DFT results

| Crystal | Space group | Case | Functional | Result |
|---|---|---|---|---|
| YVN₂Br₂ | R3m, #160 | - | PBE | harmonic mean of the directional hole effective masses 1.790 m₀ |
| SrMg₂N₂ | P4mm, #99 | -0.5% uniaxial strain along [100] | AM05 | harmonic mean of the directional hole effective masses 1.128 m₀; energy difference ΔE with respect to the unstrained lattice 0.206 meV per atom; uniaxial stress (+ tensile, − compressive) -0.829 GPa |
| TaVO5 | P21/m | +1% uniaxial strain along [100] | PBE | harmonic mean of the directional hole effective masses 2.456 m₀ |
| Mg₂HgSeTe₂ | I4̄m2, #119 | - | PBEsol+D3 | harmonic mean of the directional hole effective masses 0.259 m₀; arithmetic mean of the Voigt and Reuss shear moduli 10.54 GPa; VRH Young's modulus 29.23 GPa; elastic modulus C11 65.80 GPa; elastic modulus C12 34.38 GPa |